Simulation summary

monoclinic RhNi6Fe3 (P21/m, no. 11) by r2SCAN => volume 11 Å³ per atom
monoclinic Ca6PN2Br3 (C2/m, no. 12) by r2SCAN => volume 23 Å³ per atom
tetragonal Pa3Fr4O10 (I4/mmm, no. 139) by r2SCAN => volume 20 Å³ per atom
Cr3Fe2Si2 (R3m) by r2SCAN => volume 11 Å³ per atom
LaPdGaGe2 (I-4m2) by r2SCAN => volume 20 Å³ per atom
tetragonal SnGa2Mg3 (P4/mmm, no. 123) by r2SCAN => volume 20 Å³ per atom
ScIr2Ga7 (I4/mmm) by r2SCAN => volume 17 Å³ per atom
tetragonal CoMgLaGe2 (I-4m2, no. 119) by r2SCAN => volume 20 Å³ per atom
SrMg3Au (P21/m) by r2SCAN => volume 26 Å³ per atom
triclinic Au4Pd7Mg (P-1, no. 2) by r2SCAN => volume 16 Å³ per atom
orthorhombic PtCoB (Fdd2, no. 43) by r2SCAN => volume 11 Å³ per atom
tetragonal PbLi2RbF5 (P4/mmm, no. 123) by r2SCAN => volume 14 Å³ per atom
C24H38Cu4I6N4O4 (P-1) by r²SCAN+rVV10 => volume 11 Å³ per atom
TiNiRhGa (I-4m2) by r2SCAN => volume 13 Å³ per atom
rhombohedral Fe17Ho2C3 (R-3m, no. 166) by r2SCAN => volume 12 Å³ per atom
TaFeOsAl (F-43m) by r2SCAN => volume 14 Å³ per atom
tetragonal PdLaSr2Ba (P4/mmm, no. 123) by r2SCAN => volume 45 Å³ per atom
orthorhombic Al5CuTi6 (Cmmm, no. 65) by r2SCAN => volume 16 Å³ per atom
orthorhombic TiAlSr2S5 (Cmc21, no. 36) by r2SCAN => volume 22 Å³ per atom
monoclinic Sc2ErNa3Se6 (C2/m, no. 12) by r2SCAN => volume 24 Å³ per atom
tetragonal Bi2YLa3 (P-4m2, no. 115) by r²SCAN+rVV10 => volume 34 Å³ per atom
monoclinic MgCu2Te3 (P21/m, no. 11) by r²SCAN+rVV10 => volume 25 Å³ per atom
hexagonal GaAuY (P63/mmc, no. 194) by r2SCAN => volume 21 Å³ per atom
Zr5SiSb2 (I4/mcm) by r2SCAN => volume 21 Å³ per atom